First-principles data

At the scalar-relativistic r2SCAN level, a neutral C atom interacting with a neutral As atom in vacuum (lowest electronic state found, positive if the As end is positive) shows a dipole moment (0.9 Å apart) of 0.90 D, a dipole moment (1 Å apart) of 0.96 D, a dipole moment (1.1 Å apart) of 0.92 D, a dipole moment (1.2 Å apart) of 0.93 D, a dipole moment (1.3 Å apart) of 0.99 D and a dipole moment (1.4 Å apart) of 1.08 D.

At the hybrid DFT (HSE06) level, an interstitial zinc atom in zinc-blende indium antimonide in F4̄3m (remark: a lower state may be missing; a further charge may be stable; this method missed its lab check) shows a lowest stable charge of 0.00 e.

At the r2SCAN+rVV10//rev-vdW-DF2 level, CHCC* → CH* + C2* on Co(0001) (remark: not checked against measurements) shows a reaction energy (each species adsorbed separately) of 0.31 eV.

According to rev-vdW-DF2//r2SCAN+rVV10, the etch step (*N)2GeF2 + HF(g) + H2O(g) → (*N)GeF3···*NH + H2O(g) (HF adding across the Ge-N back bond, with H2O as the proton's relay; once the site has reacted with 1 HF; Ge in place of the reacting Si atom; the site also has a dative bond to *NH2) on β-Si₃N₄(0001) with 6.0 × 10¹⁴ NH₂/cm² and 6.0 × 10¹⁴ NH/cm² (1.50 nm² cell) (remark: r2SCAN+rVV10 missed its lab check on barriers) has a transition-state energy (relative to the separated reactants) of -0.52 eV and a reverse barrier (from the adsorbed products) of 0.53 eV.

At the PBEsol on r2SCAN+rVV10 geometries level, rutile-structured TiO₂ with 1 boron substituted for titanium and 1 interstitially incorporated hydrogen per 8 formula units (lowest arrangement found, stress-free, space group P1, the ideal rutile cell's axes a ≤ b) (remark: not checked against measurements) shows a mean Born effective charge of O along a of -2.75 e, a mean Born effective charge of O along b of -2.62 e, a mean Born effective charge of O along c of -3.30 e, a mean Born effective charge of H along a of 0.99 e, a mean Born effective charge of H along b of 0.46 e and a mean Born effective charge of H along c of 0.75 e.

According to PBEsol + harmonic transition-state theory on rescaled r2SCAN geometries and vibrations, interstitial hydrogen (Hᵢ) diffusion in Ir (iridium) in Fm3̄m (no tunneling, under 1 bar of H2, as if the solution stayed dilute and no compound formed) (remark: the same calculation in r2SCAN missed its lab check on activation energies) has a log10 of the permeability in atoms/(m s) (100 °C) of 1.2, a log10 of the permeability in atoms/(m s) (400 °C) of 9.3 and a log10 of the permeability in atoms/(m s) (800 °C) of 13.1.

According to rev-vdW-DF2, the loss of one H atom from adsorbed CH₄ to the Ru(101̄1) surface, leaving CH₃* and H* has a C-H distance in the transition state (breaking bond) of 1.54 Å, a magnitude of the transition state's imaginary frequency (rigid slab) of 912 cm-1, a net Bader charge on the adsorbate in the transition state of -0.14 e and a zero-point correction to the forward barrier of -0.12 eV.

At the RPBE//r2SCAN+rVV10 level, the etch step (*Si)SiCl3 → *SiCl + SiCl2(g) (SiCl2 leaving; once the site has reacted with 2 Cl2) on Si(100)-(2×1) passivated with one Cl per dimer atom (two per dimer) (1.18 nm² cell) (remark: r2SCAN+rVV10 missed its lab check on desorption; includes the strain of a crowded layer) shows a reaction energy (to the separated products) of -0.78 eV and a desorption energy of the gaseous product of -0.76 eV.

According to B2GP-PLYP-D3(BJ)//ωB97X-D3(BJ), the gas-phase dissociative electron attachment e⁻ + MeSO3H → SO2(OH)⁻ + CH3 (parent molecule: methanesulfonic acid) (remark: not checked against measurements) has a thermochemical threshold energy at 0 K of -0.02 eV.

At the LC-ωPBE-D3(BJ)/SMD//B3LYP-D4 level, the aqueous cleavage of the Si-Si bond of SiH2(OH)-Si(SiH3)(GeH3)2 (a cluster model of SiGe) by water (3 further explicit waters, in pure water, direct path with no adduct) (remark: this method missed its lab check) shows a Gibbs energy barrier at 25 °C (largest rise from the reactants or any minimum reached first) of 94.4 kJ/mol and a log10 of the Eyring rate per bond in s⁻¹ (25 °C, in pure water) of -3.7.

At the r2SCAN+rVV10 level, the etch step (*Ge)(*GeH)2GeH + HF(g) → (*Ge)(*GeH)2GeF + H2(g) (HF replacing H) on H-covered Ge(110) with one adatom bound to each topmost Ge (1.36 nm² cell) shows a length of the new Ge-F bond in the product of 1.78 Å.

According to DFT (r2SCAN), an O atom (bonded to 2 In and 2 Ga at 1.92 to 2.40 Å) in amorphous InGaO_x (In/Ga = 1/2) (defect-free, quenched sample 2) (remark: such values missed their lab check; a learned potential made the glass) has a quadrupole coupling C_Q of ¹⁷O of 1.78 MHz and a field-gradient asymmetry η of 0.48.

At the HISS level, mercury on the gallium site in β-gallium oxide (on the Ga site with 6 O neighbours at a mean 2.00 Å, net spin 1 μB at charge 0 and 0 μB at charge -1) (remark: the host also self-traps holes; such values missed their lab check) shows a vertical emission energy if radiative (hole capture at charge -1) of 1.01 eV and a vertical photoionization energy (hole release from charge 0) of 3.29 eV.

At the rev-vdW-DF2 level, the reaction BHOC(CF3)(CHC(CF3)(O))* → hfac* + BH* on Rh(111) (hfac: hexafluoroacetylacetonate) (remark: not checked against measurements) shows a reaction energy (each species adsorbed separately) of 0.69 eV.

According to harmonic transition-state theory on RPBE//rev-vdW-DF2, the reaction SiOC(CH3)(CHC(CH3)(O))* → acac* + Si* on Ni/Si-terminated NiSi(010) (axes b < a < c) (acac: acetylacetonate) has a log10 of the forward rate constant in s⁻¹ (200 °C) of 1.8, a log10 of the forward rate constant in s⁻¹ (300 °C) of 3.8, a log10 of the forward rate constant in s⁻¹ (400 °C) of 5.1 and a log10 of the backward rate constant in s⁻¹ (300 °C, per site at unit coverages) of 1.6.

According to r2SCAN-D4//ωB97X-D3(BJ), the gas-phase ligand-exchange reaction InCl₃ + SiH₂Cl₂ → InHCl₂ + SiHCl₃ (remark: not checked against measurements) has a reaction enthalpy at 298 K of -8.0 kJ/mol.